Within r²SCAN, the (331) surface of ScRu2Al (Fm-3m) is found to have a surface energy of 2.15 J/m².
Within r2SCAN+rVV10, Sr<sub>3</sub>Ag<sub>2</sub>S<sub>4</sub> (#186) is found to have a formation energy of -1.67 eV per atom.
Zn<sub>3</sub>V<sub>2</sub>O<sub>8</sub> (zinc orthovanadate) (#64) was studied in r²SCAN, where its magnetic moment equals 0.00 μB per atom.
NaScSi2O6 (C2/c) was studied in HSE, where its calculated band gap equals 7.07 eV.
YAu<sub>3</sub>Sc<sub>2</sub>O<sub>6</sub> (#193) was studied in HSE, where its magnetic moment equals 0.00 μB per atom.
SrNi<sub>7</sub>Al<sub>8</sub> (#160) was studied in r²SCAN, where its formation energy equals -0.58 eV per atom.
The (010) face of Ga<sub>3</sub>Al<sub>2</sub>O<sub>6</sub>(AsO<sub>4</sub>) (#31) was studied in band alignment in G0W0 (on r2SCAN's bands), where its ionisation energy by G0W0 equals 10.76 eV and its electron affinity by G0W0 at the most stable face equals 4.48 eV.
Within r²SCAN, Al5O6(AsO4) (P1) is found to have a density of 3.97 g/cm³, an energy above competing phases of 29 meV/atom and a cohesive energy of 5.93 eV/atom.
Within HSE, SbTeF<sub>7</sub> (#1) is found to have a calculated band gap of 5.25 eV.
In<sub>4</sub>Ga<sub>4</sub>(TeO<sub>6</sub>)<sub>3</sub>(AsO<sub>4</sub>)<sub>2</sub> (#148) was studied in HSE, where its calculated least direct gap equals 1.55 eV and its calculated band gap with spin-orbit coupling equals 1.34 eV.
Within r²SCAN, a Pt<sub>3</sub>Ge(101) slab (#140) is found to have a surface energy of 1.33 J/m².
LiB<sub>4</sub> (#10) was studied in r²SCAN, where its shear modulus equals 90 GPa and its Young's modulus equals 221 GPa.